First-principles data

Formula; Symmetry; System; Functional; Remark; Result
BiSbSe3; -; nanosheet, +1.2% equibiaxial in-plane strain; PBEsol; -; calculated minimum vertical band gap 0.980 eV
HgNa2O2; I4/mmm; (001)-plane biaxial strain: +1.6%; GLLB-SC; doubtful; harmonic mean of the directional hole effective masses 3.479 m_0
Cd3Se2Te2Zn; Amm2; uniaxial [001] strain of -3.6%; r2SCAN; -; calculated minimum vertical band gap 0.981 eV
O9Pb3Ti2Zr; P4/mmm; -; PBE; -; atomic volume 13.3 Å³/atom